Crystal & System & Theory & Remark & Result \\
\hline
wurtzite-type AlN with lithium substituted on 8.33% and silicon on 16.7% of the cation sites & single-domain, fully relaxed Al$_{36}$Si$_8$Li$_4$N$_{48}$ supercell, one special quasi-random structure & PBEsol & not checked against measurements & elastic constant C11 353 GPa; elastic constant C12 123 GPa; elastic constant C13 97 GPa; elastic constant C33 340 GPa; elastic constant C44 105 GPa \\
wurtzite-type AlN with calcium substituted on 8.33% and hafnium on 8.33% of the cation sites & (0001)-oriented film at 0% biaxial strain, single Al$_{40}$Ca$_4$Hf$_4$N$_{48}$ special quasirandom structure, monodomain & PBEsol & not checked against measurements & elastic constant C11 309 GPa; elastic constant C12 135 GPa; elastic constant C13 116 GPa; elastic constant C33 265 GPa; elastic constant C44 93 GPa \\
polar Pca2₁ ZrO$_2$ containing Be on 3.12% of cation sites together with compensating O-site vacancies on 1.56% of O sites & biaxially strained (-2%) (111) film, one Zr$_{31}$BeO$_{63}$ special quasi-random supercell, monodomain state, direction 1 the long axis and direction 3 the polar axis, with P measured from fluorite & LDA & not checked against measurements & elastic constant C11 406 GPa; elastic constant C22 379 GPa; elastic constant C33 327 GPa; elastic constant C23 127 GPa; elastic constant C13 141 GPa; elastic constant C12 183 GPa \\
polar Pca2₁ HfO$_2$ containing Mg on 6.25% of cation sites together with compensating O-site vacancies on 3.12% of O sites & biaxially strained (0%) (111) film, one Hf$_{30}$Mg$_2$O$_{62}$ special quasi-random supercell, monodomain state, direction 1 the long axis and direction 3 the polar axis, with P measured from fluorite & PBEsol & not checked against measurements & elastic constant C11 355 GPa; elastic constant C22 373 GPa; elastic constant C33 383 GPa; elastic constant C23 128 GPa; elastic constant C13 111 GPa; elastic constant C12 140 GPa \\